(101)-oriented α-cristobalite SiO2 with 4.9 × 10¹⁴ surface Si-CH3 groups/cm², surface C atom (bonded to 3 H, and to Xe of the adsorbate; 2.0 Å above the adsorbate-free surface's top heavy atom) beside reacted XeF2 (split into CH3FXe (with CH3 from the slab, with no bond to the surface) and F (on Si)), coverage 0.61 per nm²
functional: HSE06 ΔSCF on r²SCAN+rVV10 geometries
remark: its lab check passed, but had no case like this; other products may be lower
C 1s XPS binding energy referred to the vacuum level of the surface before adsorption and calibrated to a single measured peak: 290.54 eV

clean Ru(0001) surface, C atom (in C6H5S; bonded to H and 2 C) of reacted PhSH (split into C6H5S (on Ru) and H (on Ru)), coverage 0.99 per nm²
functional: r²SCAN ΔSCF on r²SCAN+rVV10 geometries
remark: its lab check passed, but had no case like this; other products may be lower
EB(C 1s) (EF = 0, calibrated to one experimental line): 284.50 eV

bare (-111) surface of monoclinic HfO2, C atom (bonded to H, 2 C and Ru; one of 7 alike) of intact adsorbed Ru(EtCp)2, coverage 0.76 per nm²
functional: PBEsol ΔSCF on r²SCAN+rVV10 geometries
remark: its lab check passed, but had no case like this
C 1s XPS binding energy referred to the vacuum level of the surface before adsorption and calibrated to a single measured peak: 290.08 eV

hydroxylated α-Al2O3(0001) surface with 15.3 bridging OH groups per nm², C atom (in C5HF6O2, which has no bond to the surface; bonded to O and 2 C; one of 2 alike) of reacted hexafluoroacetylacetone (enol) (split into C5HF6O2 (with no bond to the surface) and H (on O)), coverage 0.73 per nm²
functional: HSE06 ΔSCF on r²SCAN+rVV10 geometries
remark: its lab check passed, but had no case like this; other products may be lower; less sure, as electrons probably drifted into a level that the hole pulls down
C 1s XPS binding energy referred to the vacuum level of the surface before adsorption and calibrated to a single measured peak: 291.86 eV

clean Mo(110) surface, C atom (bonded to 2 H, C and Ga) of intact adsorbed GaEt3, coverage 0.89 per nm²
functional: PBEsol ΔSCF on r²SCAN+rVV10 geometries
remark: its lab check passed, but had no case like this; at best metastable, as a reacted form is lower
EB(C 1s) (EF = 0, calibrated to one experimental line): 283.84 eV

amorphous Si3N4 slab terminated by NH2 (4.3 nm⁻²) and NH (4.3 nm⁻²), C atom (in C9H10O2Ru; bonded to 3 H and C) of reacted RuCpEt(CO)2 (inserted into a surface Si-N bond), coverage 0.86 per nm²
functional: HSE06 ΔSCF on r²SCAN+rVV10 geometries
remark: its lab check passed, but had no case like this; one small patch, and a learned potential made the glass; the surface is metastable, as it has a lower form; other products may be lower
C 1s XPS binding energy referred to the vacuum level of the surface before adsorption and calibrated to a single measured peak: 288.25 eV